Simulation summary

Compound  Symmetry  Functional  Remark  ΔE_mix vs. Amm2 AuCu₂GaTe₄ and Amm2 AgCu₂GaTe₄ [meV/atom]
AgAuCu₄Ga₂Te₈  Imm2, no. 44  BEEF-vdW  doubtful: it includes the strain energy of another functional's geometry  -0.303